Calculated properties

gas-phase reaction WF6(PH3) → WF6 + PH3
functional: PBE0-D3(BJ)
remark: a ligand is only loosely held
W-P distance to the leaving ligand in the reactant: 4.661 Å
total Wiberg-Mayer bond order to the leaving ligand: 0.00
Bader charge on the leaving ligand in the reactant: 0.02 e
electronic dissociation energy to unrelaxed fragments: 6 kJ/mol

gas-phase reaction W(CO)5(PMe3) → W(CO)5 + PMe3
functional: PBE0-D3(BJ)
W-P distance to the leaving ligand in the reactant: 2.495 Å
total Wiberg-Mayer bond order to the leaving ligand: 0.49
relaxed force constant of the bond that breaks: 151 N/m
Bader charge on the leaving ligand in the reactant: 0.17 e
electronic dissociation energy to unrelaxed fragments: 249 kJ/mol

gas-phase reaction W(CO)5(PEt3) → W(CO)5 + PEt3
functional: PBE0-D3(BJ)
W-P distance to the leaving ligand in the reactant: 2.506 Å
total Wiberg-Mayer bond order to the leaving ligand: 0.49
relaxed force constant of the bond that breaks: 148 N/m
Bader charge on the leaving ligand in the reactant: 0.18 e
electronic dissociation energy to unrelaxed fragments: 260 kJ/mol

gas-phase reaction W(PF3)5 → W(PF3)4 + PF3
functional: PBE0-D3(BJ)
W-P distance to the leaving ligand in the reactant: 2.347 Å
total Wiberg-Mayer bond order to the leaving ligand: 0.75
relaxed force constant of the bond that breaks: 192 N/m
Bader charge on the leaving ligand in the reactant: -0.12 e
electronic dissociation energy to unrelaxed fragments: 224 kJ/mol